DFT results

Within r2SCAN, Ti diffusion along the Σ11 symmetric tilt grain boundary of fcc Cu with boundary plane (113) and tilt axis [1-10] (remark: this method missed its lab check) is found to have a relative stability of substitutional Ti (energy above the lowest-energy Ti state there) of 0.00 eV and an energy difference between the substitutional Ti–vacancy pair on Cu sites and the most stable state of Ti there of 0.67 eV.
grain-boundary diffusion of Ti along the (11-22)[1-100] symmetric tilt boundary of hcp Ru was studied in r2SCAN (remark: this method missed its lab check), where its relative stability of substitutional Ti (energy above the lowest-energy Ti state there) equals 0.00 eV and its energy difference between the substitutional Ti–vacancy pair on Ru sites and the most stable state of Ti there equals 2.13 eV.